Within CCSD(T)//ωB97X-D3(BJ), the gas-phase ion-pair formation e⁻ + SiH2(SMe2) → SiH2⁻ + Me2S⁺ + e⁻ (remark: not checked against measurements) is found to have a thermochemical threshold energy at 0 K of 8.66 eV.
Within B2GP-PLYP-D3(BJ)//ωB97X-D3(BJ), the gas-phase dissociative ionization e⁻ + BCl(OMe) → B(OMe) + Cl⁺ + 2 e⁻ (remark: not checked against measurements) is found to have a thermochemical threshold energy at 0 K of 16.05 eV.
Within ωB97M-V//ωB97X-D3(BJ), the gas-phase ion-pair formation e⁻ + C5F12 → CF3CFCF2CF2CF3⁺ (rearranged) + F⁻ + e⁻ (parent molecule: perfluoropentane) (remark: not checked against measurements) is found to have a thermochemical threshold energy at 0 K of 10.75 eV.
Within PBE0-D3(BJ)//ωB97X-D3(BJ), the gas-phase ion-pair formation e⁻ + Ta(NH2) → Ta⁺ + NH2⁻ + e⁻ (remark: not checked against measurements; an atom's spin-orbit lowering may be too small) is found to have a thermochemical threshold energy at 0 K of 10.84 eV.
the gas-phase ion-pair formation e⁻ + AlMe(O2CH) → AlMe⁺ + O2CH⁻ + e⁻ was studied in B2GP-PLYP-D3(BJ)//ωB97X-D3(BJ) (remark: not checked against measurements), where its thermochemical threshold energy at 0 K equals 8.42 eV.
Within r²SCAN-D4//ωB97X-D3(BJ), the gas-phase dissociative electron attachment e⁻ + Sn(OEt) → Sn + OEt⁻ (remark: not checked against measurements; an atom's spin-orbit lowering may be too small) is found to have a thermochemical threshold energy at 0 K of 1.54 eV.
Within B2GP-PLYP-D3(BJ)//ωB97X-D3(BJ), the gas-phase dissociative electron attachment e⁻ + Ru(CO)3(NCMe) → Ru(CO)3⁻ + MeCN (NCMe: acetonitrile) (remark: not checked against measurements) is found to have a thermochemical threshold energy at 0 K of -0.41 eV.
Within CCSD(T)//ωB97X-D3(BJ), the gas-phase ion-pair formation e⁻ + GeH3(SiMe3) → GeH3⁻ + SiMe3⁺ + e⁻ (remark: not checked against measurements) is found to have a thermochemical threshold energy at 0 K of 7.91 eV.
the gas-phase dissociative electron attachment e⁻ + Nb(NtBu)(NEt2) → Nb(NEt2)⁻ + NtBu was studied in PBE0-D3(BJ)//ωB97X-D3(BJ) (remark: not checked against measurements; a ground state's spin is unsure), where its thermochemical threshold energy at 0 K equals 4.56 eV.
the gas-phase dissociative ionization e⁻ + ZrCl3(OiPr) → ZrCl2(OiPr) + Cl⁺ + 2 e⁻ was studied in PBE0-D3(BJ)//ωB97X-D3(BJ) (remark: not checked against measurements), where its thermochemical threshold energy at 0 K equals 17.95 eV.
the gas-phase dissociative electron attachment e⁻ + 1,3-C4H6 → CH2CHCHCH⁻ + H (parent molecule: 1,3-butadiene) was studied in B2GP-PLYP-D3(BJ)//ωB97X-D3(BJ) (remark: not checked against measurements), where its thermochemical threshold energy at 0 K equals 3.66 eV.
Within ωB97M-V//ωB97X-D3(BJ), the gas-phase dissociative electron attachment e⁻ + BuPO3H2 → CH3CH2CH2CH2P(O)OH⁻ + OH (parent molecule: butylphosphonic acid) (remark: not checked against measurements) is found to have a thermochemical threshold energy at 0 K of 3.21 eV.
dissociative electron capture by gaseous PtF3 to give PtF2⁻ and atomic fluorine was studied in B2GP-PLYP-D3(BJ)//ωB97X-D3(BJ) (remark: not checked against measurements), where its thermochemical threshold energy at 0 K equals -1.05 eV.
the gas-phase dissociative ionization e⁻ + SnMe3(NMe2) → SnMe2(NMe2) + CH3⁺ + 2 e⁻ was studied in ωB97M-V//ωB97X-D3(BJ) (remark: not checked against measurements), where its thermochemical threshold energy at 0 K equals 12.57 eV.
the gas-phase dissociative ionization e⁻ + Ru(MeCp)H → RuH⁺ + MeCp + 2 e⁻ was studied in B2GP-PLYP-D3(BJ)//ωB97X-D3(BJ) (remark: not checked against measurements; a ground state's spin is unsure), where its thermochemical threshold energy at 0 K equals 12.28 eV.
Within r²SCAN-D4//ωB97X-D3(BJ), dissociative electron capture by gaseous SFBr to give SBr⁻ and atomic fluorine (remark: not checked against measurements) is found to have a thermochemical threshold energy at 0 K of 1.04 eV.
Within CCSD(T)//ωB97X-D3(BJ), the gas-phase dissociative electron attachment e⁻ + BiBr3 → BiBr2 + Br⁻ (remark: not checked against measurements) is found to have a thermochemical threshold energy at 0 K of -0.78 eV.
the gas-phase dissociative electron attachment e⁻ + Ta(NMe2)3 → Ta(NMe2)2⁻ + NMe2 was studied in r²SCAN-D4//ωB97X-D3(BJ) (remark: not checked against measurements), where its thermochemical threshold energy at 0 K equals 3.50 eV.
Within B2GP-PLYP-D3(BJ)//ωB97X-D3(BJ), the gas-phase dissociative ionization e⁻ + Ru(CO)3(py) → Ru(CO)3⁺ + pyridine + 2 e⁻ (py: pyridine) (remark: not checked against measurements) is found to have a thermochemical threshold energy at 0 K of 9.62 eV.
Within r²SCAN-D4//ωB97X-D3(BJ), the gas-phase ion-pair formation e⁻ + SiH2(NEtMe) → SiH2⁻ + NEtMe⁺ (rearranged) + e⁻ (remark: not checked against measurements) is found to have a thermochemical threshold energy at 0 K of 7.05 eV.
the gas-phase dissociative electron attachment e⁻ + GaCl2(StBu) → GaCl2⁻ + StBu was studied in r²SCAN-D4//ωB97X-D3(BJ) (remark: not checked against measurements), where its thermochemical threshold energy at 0 K equals 0.29 eV.
dissociative electron capture by gaseous TiF(OH)2 to form the TiF(OH)⁻ anion and neutral OH was studied in PBE0-D3(BJ)//ωB97X-D3(BJ) (remark: not checked against measurements), where its thermochemical threshold energy at 0 K equals 4.46 eV.
the gas-phase dissociative ionization e⁻ + Mo(MeCp)(CO)2 → Mo(CO)2 + MeCp⁺ + 2 e⁻ was studied in PBE0-D3(BJ)//ωB97X-D3(BJ) (remark: not checked against measurements; a ground state's spin is unsure), where its thermochemical threshold energy at 0 K equals 12.18 eV.
the gas-phase ion-pair formation e⁻ + AlCl(NMe2) → Al(NMe2)⁺ + Cl⁻ + e⁻ was studied in r²SCAN-D4//ωB97X-D3(BJ) (remark: not checked against measurements), where its thermochemical threshold energy at 0 K equals 7.76 eV.